Calculated properties

Task: estimate the r2SCAN result for TaNi5 [F-43m].
Answer: formation energy per atom -0.2 eV per atom

Q: What does r2SCAN+D4 give for orthorhombic Mo13S25 [Pmma]?
A: The maximum local moment m_max is 0.45 μ_B, the spontaneous magnetization is 0.00 T, the magnitude of the spin polarisation P at the Fermi energy is 0.00 % and the FM stabilisation energy against the most favourable competing order is -24 meV per magnetic atom.

Task: estimate the r2SCAN result for orthorhombic InIrO4 [Cmmm].
Answer: maximum local moment m_max 0.76 μ_B, spontaneous magnetization 0.00 T and FM stabilisation energy against the most favourable competing order -35 meV per magnetic atom

Task: estimate the r2SCAN result for hexagonal Ca3Sc2Sn3 [P63/mcm].
Answer: bulk elastic modulus 49 GPa

Q: What does PBEsol give for hexagonal UMg15Hf15VB64 [P6/mmm]?
A: The volume is 10 A^3/atom.

Q: What does r2SCAN give for orthorhombic MgCd2O3 [Cmc21]?
A: The formation energy per atom is -1.7 eV per atom.

Q: What does r2SCAN give for the (10-12) surface of trigonal Ni4O7 [P3m1]?
A: The surface energy is 0.5 J/m^2.

Task: estimate the r2SCAN+rVV10 result for orthorhombic Pb3Se2S [Cmcm].
Answer: volume 28 A^3/atom